Simulation summary

formula & space group & functional & result \\
\hline
Ti3Ru2Ga & P4/mmm & MACE-MPA-0 (machine-learned potential) & G$_{VRH}$ 50.58 GPa; isotropic Young's modulus in the Voigt–Reuss–Hill (VRH) scheme 136.9 GPa; elastic tensor component C$_{11}$ 258.3 GPa; elastic tensor component C$_{12}$ 120.2 GPa; elastic tensor component C$_{13}$ 142.1 GPa; elastic tensor component C$_{33}$ 149.1 GPa \\
LaAu$_3$B & No. 221 & PET-OMAD-S (machine-learned potential) & G$_{VRH}$ 24.21 GPa; isotropic Young's modulus in the Voigt–Reuss–Hill (VRH) scheme 67.92 GPa; elastic tensor component C$_{11}$ 164.2 GPa; elastic tensor component C$_{12}$ 92.42 GPa; elastic tensor component C$_{44}$ 18.51 GPa; Poisson's ratio (Hill) 0.403 \\
Rb$_2$Cd$_2$SnTe$_4$ & No. 12 & PET-MAD-S 1.6 (machine-learned potential) & G$_{VRH}$ 10.97 GPa; isotropic Young's modulus in the Voigt–Reuss–Hill (VRH) scheme 27.62 GPa; Poisson's ratio (Hill) 0.259; aggregate compressional wave velocity V$_P$ 2.556 km s⁻¹; transverse wave speed c$_T$ in a polycrystalline solid 1.458 km s⁻¹; Debye temperature from elastic wave velocities 145.3 K \\
InGa$_5$P$_3$As$_3$ & No. 156 & PET-OMat-S (machine-learned potential) & G$_{VRH}$ 37.76 GPa; isotropic Young's modulus in the Voigt–Reuss–Hill (VRH) scheme 94.49 GPa; elastic tensor component C$_{11}$ 115.0 GPa; elastic tensor component C$_{12}$ 41.32 GPa; elastic tensor component C$_{13}$ 29.37 GPa; elastic tensor component C$_{33}$ 139.9 GPa \\
Pt$_2$NiAl & No. 123 & MACE-MPA-0 (machine-learned potential) & G$_{VRH}$ 90.49 GPa; isotropic Young's modulus in the Voigt–Reuss–Hill (VRH) scheme 237.6 GPa; elastic tensor component C$_{11}$ 312.0 GPa; elastic tensor component C$_{12}$ 170.0 GPa; elastic tensor component C$_{13}$ 169.5 GPa; elastic tensor component C$_{33}$ 266.0 GPa \\
IrRh5Ni3 & P31m & PET-OMat-S (machine-learned potential) & G$_{VRH}$ 126.4 GPa; isotropic Young's modulus in the Voigt–Reuss–Hill (VRH) scheme 321.1 GPa; elastic tensor component C$_{11}$ 431.6 GPa; elastic tensor component C$_{12}$ 149.5 GPa; elastic tensor component C$_{13}$ 129.5 GPa; elastic tensor component C$_{33}$ 417.1 GPa \\
SrCaAgP & No. 216 & PBEsol & G$_{VRH}$ 27.67 GPa; isotropic Young's modulus in the Voigt–Reuss–Hill (VRH) scheme 69.73 GPa; elastic tensor component C$_{11}$ 102.1 GPa; elastic tensor component C$_{12}$ 21.59 GPa; elastic tensor component C$_{44}$ 21.44 GPa; Poisson's ratio (Hill) 0.260 \\
HgZn$_5$S$_5$Se & No. 156 & PET-MAD-S 1.6 (machine-learned potential) & G$_{VRH}$ 28.14 GPa; isotropic Young's modulus in the Voigt–Reuss–Hill (VRH) scheme 74.22 GPa; elastic tensor component C$_{11}$ 105.7 GPa; elastic tensor component C$_{12}$ 51.43 GPa; elastic tensor component C$_{13}$ 42.26 GPa; elastic tensor component C$_{33}$ 132.0 GPa \\
HfNbWC$_2$ & No. 160 & SevenNet-0 (machine-learned potential) & G$_{VRH}$ 82.92 GPa; isotropic Young's modulus in the Voigt–Reuss–Hill (VRH) scheme 226.9 GPa; elastic tensor component C$_{11}$ 379.0 GPa; elastic tensor component C$_{12}$ 196.3 GPa; elastic tensor component C$_{13}$ 254.0 GPa; elastic tensor component C$_{33}$ 459.5 GPa \\
Zn$_6$SeTe$_5$ & No. 25 & Stillinger-Weber (force field) & G$_{VRH}$ 23.57 GPa; isotropic Young's modulus in the Voigt–Reuss–Hill (VRH) scheme 62.42 GPa; Poisson's ratio (Hill) 0.324; aggregate compressional wave velocity V$_P$ 4.019 km s⁻¹; transverse wave speed c$_T$ in a polycrystalline solid 2.051 km s⁻¹; Debye temperature from elastic wave velocities 227.0 K \\
Ag$_2$HgGeS$_4$ & No. 121 & PET-OMat-S (machine-learned potential) & G$_{VRH}$ 16.46 GPa; isotropic Young's modulus in the Voigt–Reuss–Hill (VRH) scheme 44.69 GPa; elastic tensor component C$_{11}$ 64.72 GPa; elastic tensor component C$_{12}$ 46.69 GPa; elastic tensor component C$_{13}$ 44.99 GPa; elastic tensor component C$_{33}$ 67.80 GPa \\
ordered GaP$_{0.25}$As$_{0.25}$Sb$_{0.5}$ & No. 156 & PET-OMat-S (machine-learned potential) & G$_{VRH}$ 30.78 GPa; isotropic Young's modulus in the Voigt–Reuss–Hill (VRH) scheme 77.20 GPa; elastic tensor component C$_{11}$ 94.38 GPa; elastic tensor component C$_{12}$ 34.46 GPa; elastic tensor component C$_{13}$ 25.58 GPa; elastic tensor component C$_{33}$ 110.7 GPa \\
ZrTiGe2Si2 & C2/m & PET-OMAD-S (machine-learned potential) & G$_{VRH}$ 45.04 GPa; isotropic Young's modulus in the Voigt–Reuss–Hill (VRH) scheme 119.5 GPa; Poisson's ratio (Hill) 0.327; aggregate compressional wave velocity V$_P$ 5.448 km s⁻¹; transverse wave speed c$_T$ in a polycrystalline solid 2.762 km s⁻¹; Debye temperature from elastic wave velocities 366.1 K \\
Hf$_4$Ga$_3$Si$_5$ & No. 8 & PET-OMat-S (machine-learned potential) & G$_{VRH}$ 81.47 GPa; isotropic Young's modulus in the Voigt–Reuss–Hill (VRH) scheme 198.9 GPa; Poisson's ratio (Hill) 0.221; aggregate compressional wave velocity V$_P$ 5.126 km s⁻¹; transverse wave speed c$_T$ in a polycrystalline solid 3.068 km s⁻¹; Debye temperature from elastic wave velocities 393.1 K \\
RbMgSb & No. 129 & PET-MAD-S 1.6 (machine-learned potential) & G$_{VRH}$ 14.90 GPa; isotropic Young's modulus in the Voigt–Reuss–Hill (VRH) scheme 36.57 GPa; elastic tensor component C$_{11}$ 51.53 GPa; elastic tensor component C$_{12}$ 6.24 GPa; elastic tensor component C$_{13}$ 13.08 GPa; elastic tensor component C$_{33}$ 34.63 GPa \\
SrRu$_2$GeP & No. 107 & PET-OMat-S (machine-learned potential) & G$_{VRH}$ 58.91 GPa; isotropic Young's modulus in the Voigt–Reuss–Hill (VRH) scheme 139.8 GPa; elastic tensor component C$_{11}$ 201.7 GPa; elastic tensor component C$_{12}$ 68.01 GPa; elastic tensor component C$_{13}$ 35.86 GPa; elastic tensor component C$_{33}$ 75.61 GPa \\
LaYAuGe & No. 38 & PET-MAD-S 1.6 (machine-learned potential) & G$_{VRH}$ 25.02 GPa; isotropic Young's modulus in the Voigt–Reuss–Hill (VRH) scheme 66.68 GPa; Poisson's ratio (Hill) 0.332; aggregate compressional wave velocity V$_P$ 3.541 km s⁻¹; transverse wave speed c$_T$ in a polycrystalline solid 1.774 km s⁻¹; Debye temperature from elastic wave velocities 200.1 K \\
In$_4$BP$_3$Sb$_2$ & No. 8 & PET-MAD-S 1.6+D3(BJ) (machine-learned potential) & G$_{VRH}$ 32.87 GPa; isotropic Young's modulus in the Voigt–Reuss–Hill (VRH) scheme 84.44 GPa; frequency of the highest optical mode at Γ in the computed cell 647.0 cm-1; Poisson's ratio (Hill) 0.284; Vickers hardness (empirical model) 4.964 GPa; aggregate compressional wave velocity V$_P$ 4.520 km s⁻¹ \\
Ba$_2$La$_2$O$_2$SeS$_2$ & No. 12 & HSE06 & G$_{VRH}$ 19.92 GPa; isotropic Young's modulus in the Voigt–Reuss–Hill (VRH) scheme 50.85 GPa; frequency of the highest optical mode at Γ in the computed cell 521.8 cm-1; E$_{mix}$ (ref. Ba$_2$La$_2$O$_2$S$_3$ and Ba$_2$La$_2$O$_2$Se$_3$, both C2/m) 17.63 meV per atom; Poisson's ratio (Hill) 0.276; aggregate compressional wave velocity V$_P$ 3.617 km s⁻¹ \\
TiZrZn2 & Fm-3m & MACE-MPA-0 (machine-learned potential) & G$_{VRH}$ 37.77 GPa; isotropic Young's modulus in the Voigt–Reuss–Hill (VRH) scheme 100.6 GPa; elastic tensor component C$_{11}$ 116.0 GPa; elastic tensor component C$_{12}$ 91.27 GPa; elastic tensor component C$_{44}$ 76.27 GPa; Poisson's ratio (Hill) 0.332 \\
IrPt$_2$Zn & No. 123 & PET-MAD-S 1.6 (machine-learned potential) & G$_{VRH}$ 83.83 GPa; isotropic Young's modulus in the Voigt–Reuss–Hill (VRH) scheme 224.1 GPa; elastic tensor component C$_{11}$ 293.6 GPa; elastic tensor component C$_{12}$ 217.2 GPa; elastic tensor component C$_{13}$ 179.0 GPa; elastic tensor component C$_{33}$ 318.8 GPa \\
LiNbRhGa & No. 216 & PET-MAD-S 1.6+D3(BJ) (machine-learned potential) & G$_{VRH}$ 66.55 GPa; isotropic Young's modulus in the Voigt–Reuss–Hill (VRH) scheme 175.4 GPa; elastic tensor component C$_{11}$ 202.9 GPa; elastic tensor component C$_{12}$ 138.9 GPa; elastic tensor component C$_{44}$ 108.2 GPa; Poisson's ratio (Hill) 0.318 \\
Li$_2$MgCl$_4$ & No. 65 & SevenNet-l3i5 (machine-learned potential) & G$_{VRH}$ 14.59 GPa; isotropic Young's modulus in the Voigt–Reuss–Hill (VRH) scheme 36.40 GPa; Poisson's ratio (Hill) 0.247; aggregate compressional wave velocity V$_P$ 4.530 km s⁻¹; transverse wave speed c$_T$ in a polycrystalline solid 2.624 km s⁻¹; Debye temperature from elastic wave velocities 318.6 K \\
MgBeSi$_2$P$_4$ & No. 82 & PET-OMAD-S (machine-learned potential) & G$_{VRH}$ 43.62 GPa; isotropic Young's modulus in the Voigt–Reuss–Hill (VRH) scheme 111.6 GPa; elastic tensor component C$_{11}$ 124.1 GPa; elastic tensor component C$_{12}$ 63.00 GPa; elastic tensor component C$_{13}$ 64.68 GPa; elastic tensor component C$_{33}$ 126.1 GPa \\